First-principles data

Task: estimate the r2SCAN-L result for neutral magnesium on the lanthanum site in SrMgLaIn in F4̄3m (32-atom cell, from the pure elements) (remark: doubtful: it includes the strain energy of another functional's geometry).
Answer: energy of formation 0.8 eV